First-principles data

r²SCAN on r²SCAN+rVV10 geometries gives a surface Cu atom (bonded to 9 Cu, and to O of the adsorbate; 0.1 Å above the adsorbate-free surface's top heavy atom; one of 2 alike) beside the adsorbed product of the step Cu(acac)2 → Cu(acac)* + acac* on pristine copper (111) substrate (at a coverage of 1.14/nm²) (remark: the product may have lower forms) a Bader atomic charge q(Cu) in the electronic ground state of 0.22 e and a net Bader charge of the core-ionized copper atom, core-hole charge included of 0.71 e.